Computed values

Within HSE06 hybrid DFT, SnWO5 (space group Pm, #6) is found to have a calculated direct band gap of 2.336 eV.
cesium hexabromopalladate(IV) (Cs2PdBr6) (space group Fm-3m, #225) (with the lattice vectors of Cs2PdI6) was studied in HSEsol, where its calculated direct band gap equals 1.930 eV.